First-principles data

Crystal; Case; Method; O 2p character of the orbital vacated on vertical ionization [%]; H 1s character of the orbital vacated on vertical ionization [%]; C 2p character of the orbital vacated on vertical ionization [%]; RMS radius of the orbital vacated by vertical ionization [Å]
gaseous La(OH)(OEt)2; name: diethoxo(hydroxo)lanthanum; ωB97M-V//ωB97X-D3(BJ); 72; 14; 8; 1.5